{"formula": "CH3CHNHCH3 adsorbed on Ru(10-15)", "xc": "optB88-vdW//rev-vdW-DF2", "remark": "the same calculation in rev-vdW-DF2 missed its lab check", "formation energy relative to CH₄(g), NH₃(g) and H₂(g) [eV]": 0.86}
{"formula": "cyclo-C(CH₂CH₃)CH₂CH₂CH₂CHCH adsorbed on Mo(321)", "xc": "r2SCAN+rVV10//rev-vdW-DF2", "remark": "the same calculation in rev-vdW-DF2 missed its lab check", "energy of formation from CH₄(g) and H₂(g) [eV]": 4.90}
{"formula": "substitutional Cl at the O site in low-density amorphous InGaZnO₄ (ρ = 5.53 g/cm³)", "case": "at an O site originally bonded to Ga at 1.85 Å, Zn at 1.93 Å, In at 2.14 Å, Fermi level at the conduction band minimum, against ½Cl2 and ½O2", "xc": "HSE06 (relaxed in HSE06)", "remark": "a learned potential made the glass; not checked against measurements; one site in one model; includes a lasting rearrangement of the glass", "energy of formation for charge state +1 [eV]": 1.14}
{"formula": "adsorbed OH on Rh(111) with preadsorbed O at 9.9 atoms/nm²", "case": "1.01 nm² cell", "xc": "RPBE//rev-vdW-DF2", "remark": "the same calculation in rev-vdW-DF2 missed its lab check on clean surfaces; the layer rearranges into a higher form than its reference, and a lower one may exist; the search may have missed a lower arrangement of the layer", "energy of formation from H₂O(g) and H₂(g) [eV]": 1.42, "E_ads − E_ads(clean surface), positive if weaker [eV]": 0.88}